First-principles data

Calculations on Bi2Al4O9 (Pbam) with r²SCAN yield a ΔH_f of -2.66 eV atom⁻¹.
Calculations on YScIr2 (Fm-3m) with r²SCAN yield a ΔH_f of -0.93 eV atom⁻¹.
With r²SCAN+rVV10, we obtain for Zn2AlTeCl5 (P1) a ΔH_f of -1.28 eV atom⁻¹.
Calculations on Hg7Sb2OF14 (P1) (no spin) with r²SCAN yield a ΔH_f of -1.76 eV atom⁻¹.
In the lab, PbO2 (β, P42/mnm) shows a formation enthalpy of -0.9557 eV/atom (298 K). Calculations on pyrite-type lead(IV) oxide (Pa-3) with r²SCAN yield a ΔH_f of -0.93 eV atom⁻¹.
With r²SCAN, we obtain for LaIr3Ga2 (P6/mmm) a ΔH_f of -0.75 eV atom⁻¹.
With r²SCAN, we obtain for LiMnSe2 (P3m1) a ΔH_f of -0.84 eV atom⁻¹.
With r²SCAN, we obtain for Cu2SiS3 (Imm2) a ΔH_f of -0.54 eV atom⁻¹.
With r²SCAN+rVV10, we obtain for TiBr2Cl4 (P1) a ΔH_f of -1.31 eV atom⁻¹.
Calculations on Bi3Te2Cl5 (P3) with r²SCAN+rVV10 yield a ΔH_f of -0.87 eV atom⁻¹.
Calculations on Ag2ZnCl6 (C222) with r²SCAN+rVV10 yield a ΔH_f of -0.84 eV atom⁻¹.
With r²SCAN+rVV10, we obtain for CsScSn2O6 (C2/m) a ΔH_f of -2.41 eV atom⁻¹.
With r²SCAN, we obtain for RbMoO3F (P21/m) a ΔH_f of -2.41 eV atom⁻¹.
Calculations on RbClF6 (R-3) with r²SCAN+rVV10 yield a ΔH_f of -1.34 eV atom⁻¹.
Calculations on CsLiBeCl4 (I-4) with r²SCAN+rVV10 yield a ΔH_f of -2.02 eV atom⁻¹.
With r²SCAN, we obtain for Rb2Na2BaP2 (R-3m) a ΔH_f of -0.59 eV atom⁻¹.
With r²SCAN, we obtain for Lu2PtSi (Fm-3m) a ΔH_f of -0.91 eV atom⁻¹.
Calculations on MgPb3 (Pm-3m) with r²SCAN yield a ΔH_f of 0.00 eV atom⁻¹.
With HSE, we obtain for LiAlTe2 (lithium aluminum telluride) (I-42d) a ΔH_f of -0.86 eV atom⁻¹.
With GGA-PBEsol, we obtain for Cu2Be3P (R-3m) a ΔH_f of 0.09 eV atom⁻¹.
With GGA-PBE, we obtain for W2AlB4 (Immm) a ΔH_f of -0.17 eV atom⁻¹.
With r²SCAN+rVV10, we obtain for MgIn2F4 (I4/mmm) a ΔH_f of -2.62 eV atom⁻¹.
With r²SCAN+rVV10, we obtain for TiWS5 (Pmn21) a ΔH_f of -1.03 eV atom⁻¹.
Calculations on LuScW2N6 (Cm) with r²SCAN+rVV10 yield a ΔH_f of -1.20 eV atom⁻¹.
With r²SCAN, we obtain for YGe2 (Cmcm) a ΔH_f of -0.66 eV atom⁻¹.
With r²SCAN+rVV10, we obtain for AgSnBSe4 (Pc) a ΔH_f of -0.24 eV atom⁻¹.
With r²SCAN, we obtain for ScVN2 (P63/mmc) a ΔH_f of -1.70 eV atom⁻¹.
With r²SCAN, we obtain for K2(NH2)Br (Cmm2) a ΔH_f of -0.91 eV atom⁻¹.
With r²SCAN, we obtain for Li2Si (R-3m) a ΔH_f of -0.23 eV atom⁻¹.
With r²SCAN, we obtain for CaFe2P2 (I4/mmm) (no spin) a ΔH_f of -0.73 eV atom⁻¹.
Calculations on Cs3OF (R-3) with r²SCAN yield a ΔH_f of -1.78 eV atom⁻¹.
With r²SCAN, we obtain for BaB2C6 (Fmm2) a ΔH_f of -0.25 eV atom⁻¹.